Q: What does r²SCAN+rVV10 give for MnCu4In (F-43m) (+3% uniaxial strain along [110], other dimensions held)?
A: The magnetic moment is 0.71 μ_B/atom.

Q: What does MS-PBEl give for Cr1 Rb1 S2 (No. 160) (-2% (10-10) biaxial strain)?
A: The magnetic moment is 0.75 μ_B/atom.

Task: estimate the PBEsol+U+SOC result for Bi1 Fe1 O4 (No. 65).
Answer: magnetic moment 0.83 μ_B/atom

Q: What does GAM give for Co5 Ti1 (No. 38) (remark: doubtful)?
A: The magnetic moment is 1.07 μ_B/atom.